## gas-phase ion-pair formation e⁻ + OsMe4 → OsMe3⁺ + CH3⁻ + e⁻
PBE0-D3(BJ)//ωB97X-D3(BJ) results
remark: not checked against measurements
thermodynamic threshold energy at 0 K: 10.08 eV

## amorphous Ga-Zn oxide (Ga:Zn = 1:2), O atom (bonded to 4 Zn at 1.93 to 1.98 Å), defect-free, quenched sample 1
DFT (r2SCAN) results
remark: such values missed their lab check; a learned potential made the glass
nuclear quadrupole coupling constant C_Q of ¹⁷O: 3.07 MHz
quadrupolar asymmetry: 0.83

## normal As-As bond close to the interface between Al2O3 and the As-terminated GaAs(001) surface, 1.0 Å into the GaAs from interface 1, the upper As-terminated (001) face of GaAs against Al2O3, total charge 0, reaction: As-As + H2 → As-H + H-As
r2SCAN+rVV10 + transition-state theory with a kT/h prefactor results
remark: one path at one site in one model; not checked against measurements
log10 of the ZPE-corrected forward rate constant in s⁻¹ at 125 °C: -3.9
log10 of the ZPE-corrected forward rate constant in s⁻¹ at 400 °C: 3.2
log10 of the backward rate constant in s⁻¹, including ZPE correction, at 125 °C: 1.8
log10 of the backward rate constant in s⁻¹, including ZPE correction, at 400 °C: 6.6

## fluorinated monoclinic HfO2(001), with 7.6 bridging F per nm², after adsorbing 5.7 HF per nm², 1.05 nm² cell
r2SCAN+rVV10 results
remark: a rebuilt layer, which a real surface needn't reach; the starting surface has a lower form
mean Bader charge per added fluorine atom bonded to 1 Hf: -0.73 e
d_F-Hf (avg.), added F bound to 1 Hf: 1.961 Å

## organosilicate glass (SiCOH) with CH2 as a quarter of its bridges (modelled as Si32C16O48H32), one H2O molecule, at one cell's bottleneck, in a ring of 9 Si, 3 C and 6 O atoms, centred 0.74 Å from the nearest atom of the undisturbed glass, closest contact H to H 1.85 Å
transition-state theory on r2SCAN+rVV10 results
remark: not checked against measurements; the glass is a bond-switching model; uncertain by an order of magnitude or more; a real film may be far more permeable
log10 of that cell's dilute-gas permeability in mol/(m s Pa) at 200 °C: -20.0
log10 of that cell's dilute-gas permeability in mol/(m s Pa) at 400 °C: -18.5

## H-covered 4H-SiC(000-1), reaction H(g) + H* → H2(g) (abstraction by a radical) at a surface C atom, 0.98 nm² cell
RPBE//r2SCAN+rVV10 results
remark: r2SCAN+rVV10 missed its lab check on barriers
barrier height referenced to the adsorbed state: 0.03 eV
relative energy of the transition state (zero = separated reactants): 0.11 eV
reverse barrier from the adsorbed products: 0.42 eV
overall reaction barrier, maximum energy rise from any state to a subsequent state, including product desorption: 0.11 eV

## antipolar orthorhombic (Pbca) ZrO2 with Ca on 3.12% of the cation sites and Ta on 6.25% of the cation sites, stress-free, one quasi-random Zr29Ta2CaO64 cell
r2SCAN+rVV10 results
remark: not checked against measurements
min(apc, bpc, cpc): 5.028 Å
bpc (apc ≤ bpc ≤ cpc): 5.083 Å
longest pseudocubic lattice parameter: 5.256 Å

## reaction ZnF2⁺(g) → ZnF⁺(g) + F(g)
ωB97M-V//ωB97X-D3(BJ) results
remark: not checked against measurements
dissociation energy D_0: 0.85 eV

## gas-phase reaction SnCl2(NH3) → SnCl2 + NH3
a collision-limit estimate on ωB97M(2)//PBE0-D3(BJ) results
remark: not checked against measurements
common logarithm of an upper bound on the high-pressure-limit rate constant in s⁻¹ at 200 °C: 7.2
common logarithm of an upper bound on the high-pressure-limit rate constant in s⁻¹ at 300 °C: 8.8
common logarithm of an upper bound on the high-pressure-limit rate constant in s⁻¹ at 400 °C: 10.0

## amorphous SiO2 with 4.1 OH per nm², reaction [C2H3O2]* + Zr(NMe2)4 → NMe2* + [C2H3O2]Zr(NMe2)3 (Zr(NMe2)4 = tetrakis(dimethylamido)zirconium) at a full inhibitor layer of acetic acid (bound by AcOH + OH* → C2H3O2* + H2O; 3.4 per nm²), 1.45 nm² cell
r2SCAN+rVV10 results
remark: not checked against measurements; from a constrained structure, not a true saddle; one patch of a glass that a learned potential made; the slab has a lower form
ΔETS (vs. separated reactants): -0.82 eV
surface reaction barrier starting from the adsorbed state: 0.27 eV

## amorphous organosilicate dielectric (SiCOH) averaging 0.67 methyl groups per silicon atom (simulated as Si27C18O45H54), one H2O molecule, guest in the most stable position of one cell, its centre 2.92 Å from the nearest atom of the empty glass, nearest guest–host pair H–O at 2.07 Å
PBE0-D3(BJ) on r2SCAN+rVV10 geometries results
remark: not checked against measurements; the glass is a bond-switching model
dissolution energy (referenced to the free gas, negative if favorable): -0.39 eV

## CH2CHCHCCHCH* dissociation into CHCHCCHCH* and CH2* on Cu(111)
RPBE//rev-vdW-DF2 results
remark: not checked against measurements
reaction energy at infinite separation of the adsorbed species: 1.44 eV